DFT results

According to r²SCAN, the Ni6As7 (0001) surface (space group P-6m2, #187) has a r2SCAN-calculated energy of nondissociative adsorption of H2S of -0.11 eV. At the r²SCAN level, the (010) surface of Mg5Pd6Si (space group Cmmm) shows a r2SCAN-calculated energy of nondissociative adsorption of H2S of -0.35 eV. At the r²SCAN level, the Mg5RhPd5Bi (001) surface (space group Pmmm, #47) shows a r2SCAN-calculated energy of nondissociative adsorption of H2S of -0.23 eV. At the r²SCAN level, the MgPd5Te (001) surface (space group P4/mmm, #123) shows a r2SCAN-calculated energy of nondissociative adsorption of H2S of -0.32 eV. At the r²SCAN level, the (0001) surface of Co3Ni (space group P63/mmc) shows a r2SCAN-calculated energy of nondissociative adsorption of H2S of -0.53 eV. According to r²SCAN, the (001) surface of La3Ni8P8 (space group P4/mmm) has a r2SCAN-calculated energy of nondissociative adsorption of H2S of -0.11 eV.